{"compound": "SiO₂ (amorphous, Si-CH₃ coverage 4.1 nm⁻²)", "system": "C atom (in a molecule with no bond to the surface; bonded to 3 H and C; one of 4 alike) of intact adsorbed Zr(NEtMe)4, coverage = 0.69/nm2", "method": "r2SCAN+rVV10", "remark": "one small patch, and a learned potential made the glass", "C–H bond length [angstrom]": 1.09, "C–C bond length [angstrom]": 1.53, "Δz above the uppermost heavy atom of the adsorbate-free surface [angstrom]": 1.9}